Calculated properties

PBE0@PBE gives the (001) facet of tetragonal silver perrhenate in No. 88 (8.7 Å film) an ionization potential of 8.92 eV.

GGA-PBE predicts that the (10-10) facet of Zr<sub>2</sub>CAl MAX phase in No. 194 (8.5 Å film) has a N(E) within ~0.2 eV of E<sub>F</sub> of 0.604 states/eV per atom.